| Compound | Case | Theory | ECN of N | Average length of bonds to N [angstrom] |
|---|---|---|---|---|
| Be-Ti co-doped h-BN-like AlN (25% Be, 25% Ti of cation sites), constrained to be planar | unstressed, disorder represented by a single Al$_{24}$Be$_{12}$Ti$_{12}$N$_{48}$ quasirandom cell | r2SCAN+rVV10 | 4.2 | 1.908 |
| layered hexagonal (held flat) AlN with Li on 4.17% of the cation sites and Si on 8.33% of the cation sites | stress-free, one quasi-random Al42Si4Li2N48 cell | r2SCAN+rVV10 | 4.6 | 1.931 |
| rock salt AlN with Sr on 4.17% of the cation sites and Ti on 4.17% of the cation sites | stress-free, one quasi-random Al44Sr2Ti2N48 cell | r2SCAN+rVV10 | 5.7 | 2.037 |
| Li-P codoped zincblende AlN with 4.17% and 4.17% of the cations replaced, respectively | unstressed, disorder represented by a single Al$_{44}$Li$_{2}$P$_{2}$N$_{48}$ quasirandom cell | r2SCAN+rVV10 | 3.8 | 1.871 |
| Mg-W codoped zincblende AlN with 6.25% and 2.08% of the cations replaced, respectively | unstressed, disorder represented by a single Al$_{44}$Mg$_{3}$WN$_{48}$ quasirandom cell | r2SCAN+rVV10 | 3.9 | 1.898 |
| Li+Zr co-substituted rocksalt GaN (cation-site fractions: 8.33% Li, 16.7% Zr) | unstressed, disorder represented by a single Ga$_{36}$Zr$_{8}$Li$_{4}$N$_{48}$ quasirandom cell | r2SCAN+rVV10 | 5.6 | 2.131 |
| B-Lu codoped zincblende AlN with 4.17% and 4.17% of the cations replaced, respectively | unstressed, disorder represented by a single Al$_{44}$B$_{2}$Lu$_{2}$N$_{48}$ quasirandom cell | r2SCAN+rVV10 | 3.9 | 1.880 |
| antipolar orthorhombic (Pbca) Hf0.5Zr0.5O2 with N on 3.12% of the anion sites and compensating vacancies on 1.56% of the O sites | clamped to the polar phase's (111) plane at -2% biaxial strain, in its own lowest orientation, one quasi-random Hf16Zr16O61N2 cell | r2SCAN+rVV10 | 3.8 | 2.105 |